1. Cu (Fm3̄m), cobalt impurity atom on the (111) facet, cobalt coverage of one atom per 7.6 Å of step, on unreconstructed vicinal (332) with terraces of width 11.7 Å and close-packed B steps exposing triangular microfacets: DFT (PBEsol) (remark: the same calculation in r2SCAN+rVV10 missed its lab check) energy gain on moving from the preferred terrace site to the preferred step site (positive if more stable at the step) 0.20 eV, change in step formation energy per unit length when Co moves from a terrace site to a step site -26 meV/Å, log₁₀ of the step/terrace Boltzmann population ratio per site at 25 °C (lowest-energy site of each, dilute limit) 3.3, log₁₀ of the step/terrace Boltzmann population ratio per site at 200 °C (lowest-energy site of each, dilute limit) 2.1, log₁₀ of the step/terrace Boltzmann population ratio per site at 400 °C (lowest-energy site of each, dilute limit) 1.5